Simulation summary

compound; space group; case; theory; remark; ΔE_sub [eV]
Zn2STe; No. 160; Se_S, 1 of 7 replaced; SevenNet-l3i5 (machine-learned potential); -; 0.0
MgZn3S3Te; P3m1; P substituting for Te, 1 in 4; LDA; doubtful: it includes the strain energy of another functional's geometry; 0.0
CaZrS3; No. 62; As_S (next to 2 Zr), 1 of 24 replaced; GGA-PBEsol; -; 2.5
Ge3Si3N8; No. 6; Sb_Ge (site 3 of 3), 1 of 6 replaced; r²SCAN; doubtful: it includes the strain energy of another functional's geometry; 4.5
TiTaAl4; No. 38; Ga_Al (site 2 of 4), 1 of 24 replaced; GGA-PBEsol; -; -0.1
Sn2S3Se; No. 44; Te_Se, 1 of 4 replaced; LDA; doubtful: it includes the strain energy of another functional's geometry; 0.6
HgAlInS2Se2; C2; Ga substituting for Hg, 1 in 5; r²SCAN; doubtful: it includes the strain energy of another functional's geometry; 0.2
GaAl3O6; No. 146; Sn_Ga, 1 of 4 replaced; LDA; -; 3.7
InGaSb2; No. 1; As_Sb (next to 2 Ga and 2 In), 1 of 18 replaced; PET-OMat-S+D3(BJ) (machine-learned potential); -; -0.3
pseudocubic CdIn2Se4; -; Ag_Cd, 1 of 4 replaced; PW91; doubtful: it includes the strain energy of another functional's geometry; 1.9
pyrophanite (MnTiO3); R-3; Sb substituting for Ti, 1 in 8; LDA; doubtful: it includes the strain energy of another functional's geometry; 7.3
TaMo3S6Se2; No. 6; Cl_S (site 2 of 6), 1 of 12 replaced; PET-OMat-S (machine-learned potential); doubtful: it includes the strain energy of another functional's geometry; -0.5